First-principles data

When a C atom (in C4H11O3Si; bonded to 3 H and C; one of 2 alike) of the adsorbed product of the step O-Si(OEt)3* + H2O → O-Si(OH)(OEt)2* + EtOH (earlier: Si(OEt)4 binds at O-H and loses OEt as EtOH) on SiO2(101) (α-cristobalite, single SiOH: 4.9 nm⁻²) (coverage 0.61 × 10¹⁴ cm⁻²) is calculated with r²SCAN+rVV10 (remark: the product may have lower forms), the C–H bond length is 1.09 Å, the d_C-C is 1.51 Å and the height relative to the topmost heavy atom of the surface before adsorption is 1.3 Å.